{"formula": "CH2CCHC on Co(0001)", "xc": "rev-vdW-DF2", "closest C(ads)–Co(surf) contact [Å]": 1.85, "longest C–C bond in the adsorbed species [Å]": 1.44, "carbon–hydrogen bond length in the adsorbate [Å]": 1.10}